NaBa3Nb2O9 (P-3m1), N substituting for O (next to 2 Nb), 1 in 18 by DFT-HSE06 (remark: doubtful: the cell isn't fully relaxed) => substitutional energy 4.2 eV
chalcopyrite ZnGeP2 (I-42d), Co substituting for Ge, 1 in 8 by DFT-HSE06 (remark: doubtful: it includes the strain energy of another functional's geometry) => substitutional energy 1.6 eV
BaCaZn (P4/nmm), substitutional silver impurity at the zinc site, 1 in 8 by DFT-PBEsol => substitutional energy -0.1 eV
SnGe2Si7 (Imm2), Co substituting for Si (site 4 of 7), 1 in 35 by optPBE-vdW (remark: doubtful: it includes the strain energy of another functional's geometry) => substitutional energy 1.2 eV